First-principles data

With DFT-PBEsol, we obtain for hexagonal Pd2Ge (P-62m) a magnetization M of 0.0 μB per atom.
With DFT-r2SCAN, we obtain for Sr24FeIr7O48 (No. 2) (remark: the magnetic order is undecided) a magnetization M of 0.0 μB per atom.
With DFT-r2SCAN, we obtain for Zr5AlSb3 (P63/mcm) a magnetization M of 0.0 μB per atom.
With DFT-r2SCAN, we obtain for Ca2Mo3O8 (Cm) a magnetization M of 0.0 μB per atom.